DFT results

1. UMn [Fd-3m], (221) surface: DFT-PBEsol γ_surf 2.55 J/m²
2. naquite (FeSi), (111) slab, NM calculation: DFT-PBEsol (remark: may be polar) γ_surf 2.93 J/m²
3. rhombohedral Nb₃Mo₃SnGe [R3], (112̄0) slab: DFT-r2SCAN γ_surf 2.39 J/m²
4. orthorhombic LaMg₄Ni [Pmma], (102) slab, NM calculation: DFT-r2SCAN γ_surf 0.92 J/m²
5. tetragonal CuHg₂GaS₄ [I4̄], (110) slab: DFT-r2SCAN γ_surf 0.53 J/m²
6. cubic Pb₂ScTaO₆ [Fm3̄m], (211) slab: DFT-r2SCAN γ_surf 1.02 J/m²
7. hexagonal Y₂In [P6₃/mmc], (213̄0) slab: r2SCAN+rVV10 (remark: perhaps lowered by a distortion) γ_surf 1.20 J/m²
8. tetragonal CuAl₃Sb₂Se₂ [P4̄m2], (001) slab: DFT-r2SCAN γ_surf 0.26 J/m²
9. ZrRhCu2 [I4/mmm], (110) surface: r2SCAN+rVV10 γ_surf 2.34 J/m²
10. clathrate-I Ge₁₉Sb₄I₄, (100) slab: DFT-r2SCAN γ_surf 0.69 J/m²
11. tetragonal NaGaTe₂ [I4/mcm], (110) slab: r2SCAN+rVV10 γ_surf 0.29 J/m²
12. monoclinic La₃Mg₇In₄ [C2/m], (112) slab: r2SCAN+rVV10 γ_surf 0.97 J/m²